First-principles data

amorphous-phase InGaZnO4, O atom (neighbours Zn at 1.91 Å (which has 4 O), In at 2.09 Å (5 O), In at 2.18 Å (6 O), In at 2.27 Å (6 O)), defect-free, quenched sample 4 by LAK ΔSCF on r2SCAN geometries (remark: not checked against measurements; a learned potential made the glass) => ΔBE(O 1s) relative to the O mean in the defect-free film 0.17 eV
monoclinic hafnium oxide, point defect Ru(Hf), net spin 1 μB at charge -1 and 0 μB at charge -2 by HSE (remark: such values missed their lab check) => E(q = -1, R_eq of q = -2) − E(q = -1, R_eq of q = -1) 0.96 eV, Huang-Rhys parameter for charge state -1, from the relaxed geometry of charge state -2 21, effective phonon energy at charge -1, -1/-2 configuration coordinate 37 meV, E(q = -2, R_eq of q = -1) − E(q = -2, R_eq of q = -2) 0.91 eV, Huang-Rhys parameter for charge state -2, from the relaxed geometry of charge state -1 21, effective phonon energy at charge -2, -1/-2 configuration coordinate 35 meV